Within rev-vdW-DF2, TiF adsorbed on Si-terminated C54-TiSi2(111) is found to have a shortest Ti-Si distance (adsorbate Ti, surface Si) of 2.58 angstrom, a d_min(Ti_ads-Ti_surf) of 2.75 angstrom and a Ti–F bond distance in the adsorbate of 1.79 angstrom.